First-principles data

According to DFT (PBE), Sc3Ni4Sb4 (I-42m) has a mass per unit volume of 6.35 g/cm³, an energy above the convex hull of competing phases of 152 meV/atom, a cohesive energy of 4.47 eV per atom and a Fermi-level density of states of 0.86 per eV per atom. According to DFT (PBE), the sodium iron aluminum hydride NaFeAlH6 (F-43m) has a mass per unit volume of 2.94 g/cm³ and a cohesive energy of 2.63 eV per atom. At the DFT (r2SCAN) level, the tungsten osmium boride W3Os4B3 (P63mc) shows a mass per unit volume of 18.46 g/cm³, an energy above the convex hull of competing phases of 87 meV/atom, a cohesive energy of 7.64 eV per atom and a Fermi-level density of states of 0.48 per eV per atom. At the DFT (r2SCAN) level, CsTlO2 (R-3m) shows a mass per unit volume of 8.37 g/cm³, an energy above the convex hull of competing phases of 26 meV/atom and a cohesive energy of 3.16 eV per atom.